Crystal  Symmetry  Case  Method  Remark  Result
bare rutile TiO2(110)  -  ligand transfer O* + PCl3 → O-PCl2* + Cl*, which hands Cl to a top Ti atom (originally bonded to 5 O), 1.15 nm² cell  r2SCAN+rVV10  not checked against measurements; a higher saddle may lie on the way; a lower path may exist; a spin crossing wasn't calculated; its electronic state is in doubt; other bonds change too; sensitive to the slab's thickness; the saddle covers only a later part of the step; the saddle covers only part of the step  Ea,rev 0.66 eV
amorphous indium gallium zinc oxide with an atomic ratio of In:Ga:Zn = 2:1:2  -  In atom (bonded to 5 O; 3.63 Å from the defect) at interstitial H (charge -1; as a hydroxyl; nearest metals In at 2.6 Å, Zn at 2.6 Å, Zn at 2.6 Å, In at 2.7 Å and In at 2.8 Å)  HSE06 on r2SCAN geometries  such values missed their lab check, which had only other elements; a learned potential made the glass; it may ionize in a larger cell; metals trap two of the electrons, and in HSE06 such forms are almost never as stable as charge +1  ¹¹⁵In C_Q 186 MHz
gas-phase ligand exchange Al(CH3)2Cl + Si(CH3)3(N(CH3)2) → Al(N(CH3)2)(CH3)2 + SiCl(CH3)3  -  -  ωB97X-D3(BJ)  -  length of the reacting Al–Cl bond in the first reactant 2.11 angstrom; MBO(Al–Cl) for the reacting bond in the first reactant 1.14; Hirshfeld charge of Al in the first reactant 0.58 e; length of the silicon–nitrogen bond that reacts in the second reactant 1.74 angstrom; Si-N Mayer BO (reacting bond, reactant 2) 1.07; Hirshfeld charge on Si in the second reactant 0.41 e
amorphous SiO2 with 1.4 free OH per nm²  -  etch step (*O)2Si(OH)2 + H2O(g) + H2O(g) → (*O)Si(OH)3 + *OH + H2O(g) (H2O breaking the Si-O back bond, with a second H2O as the proton's relay; once the site has reacted with 1 H2O), at the Si that starts bonded to O at 1.61, O at 1.62, O at 1.63 and O at 1.63 Å, whose 1.63 Å bond breaks, 1.45 nm² cell  r2SCAN+rVV10  this method missed its lab check on barriers; a better way to the gas may need less; one patch of a glass that a learned potential made; one site of one small amorphous model; the barrier may be largely the molecule's release from another site; the surface is metastable, as it has a lower form  overall Ea (max. rise from any state to a later one, incl. desorption) 1.19 eV
Th diffusion along the Σ5 (001) twist grain boundary in fcc Ir  -  -  RPBE  the same calculation in r2SCAN missed its lab check  total activation energy for diffusion along [310] 4.09 eV; total activation energy for diffusion along [-130] 4.09 eV; change in diffusion activation energy from bulk to boundary (direction of lowest activation energy) 1.23 eV; effective boundary activation energy with segregation, Qgb + E_seg, minus the bulk activation energy (lowest-Q direction) -2.02 eV
TaN  P-6m2  Sn impurity, rich limits set by the pure elements or spontaneous vacancies, ignoring other compounds  RPBE on r2SCAN geometries  not checked against measurements; this route is in doubt  activation energy for interstitial diffusion at equilibrium under Ta-rich conditions, referenced to the most stable site 13.16 eV; activation energy for interstitial diffusion at equilibrium under N-rich conditions, referenced to the most stable site 15.05 eV
w-AlN  -  (Ca_{Al} + Hf_{Al}) complex, charge +1, spin 1/2, about C1 symmetry, nucleus: N with 3 Al at 1.90 to 1.94 Å and 1 Ca at 2.19 Å, with the most spin  DFT-HSE06  -  ¹⁴N Fermi contact hyperfine constant 24.6 MHz; ¹⁴N anisotropic hyperfine constant b (A∥ = a + 2b) 35.8 MHz; CQ(¹⁴N) 4.99 MHz; ηQ 0.03; net unpaired spin inside the atomic Voronoi polyhedron 0.749 electrons; Ns↑ − Ns↓ in the atom's PAW sphere 0.018 electrons
sapphire (Al2O3)  -  (Si_{Al} + H_{i}) complex, net spin 1 μB at charge -1 and 0 μB at charge -2, in a metastable form at charge -1  HISS  it has rearranged away from the named sites  mass-weighted atomic displacement between the relaxed -1 and -2 charge states 2.21 amu^½ Å; largest atom displacement on changing charge state, -1/-2 0.30 angstrom
breaking of the Y-O bond in a cluster model of Y2O3, YF2(H2O)-OY(OH)2(H2O), on reaction with HF in the aqueous phase  -  3 further explicit waters, etchant at 1 mol/L, a path on which the metal first binds the new group  ωB97M-V/SMD//B3LYP-D4  this method missed its lab check; the change with temperature is unreliable; the metal has fewer neighbors than in many solids, so may react far more easily than its film; the metal may hold too few waters; ωB97M-V's barriers on metals are below measured ones; forms with a further bridge, which can be much lower, were left out  free energy of activation ΔG_act (80 °C, max. rise from reactants or any prior minimum) 36.1 kJ/mol; log₁₀(k_TST/s⁻¹) per bond (80 °C, [etchant] = 1 M) 7.5
amorphous In-Ga-Zn oxide (In:Ga:Zn = 1:1:2)  -  O atom (bonded to 1 In, 1 Ga and 1 Zn at 1.86 to 2.07 Å), defect-free, quenched sample 7  HSE06 on r2SCAN geometries  such values missed their lab check; a learned potential made the glass  NQCC C_Q for ¹⁷O 3.38 MHz
polar Pca2₁ HfO2 with cation-site fractions of 6.25% La and 6.25% Ta  -  clamped to the polar phase's (001) plane at +2% biaxial strain, in its own lowest orientation, one quasi-random Hf28La2Ta2O64 cell  r2SCAN+rVV10  not checked against measurements  ΔE relative to the polar Pca2_1 film -11.3 meV per formula unit
adsorbate-free InP(110)  -  reaction NH3 → NH2* + H* (dissociative adsorption), 1.47 nm² cell  ωB97M-V//r2SCAN+rVV10  not checked against measurements  adsorption energy of the reactant before it reacts (negative values mean binding) -1.26 eV; ΔE_rxn from the separated reactants to the product 0.59 eV; reaction energy relative to the separated reactants, product at the best site found -0.19 eV